According to r2SCAN, oxygen interstitial close to the amorphous Al2O3/amorphous In3GaZn2O8 interface (layer: amorphous Al2O3, distance from interface 2: 5.0 Å, bonded atoms: 2 Al + 1 O (charge 0), 3 Al (charge -2)) (remark: one site in one model; its depth differs with its charge; the same calculation in HSE06 missed its lab check) has an Et − Ev (0/-2), a-In3GaZn2O8 of 0.78 eV.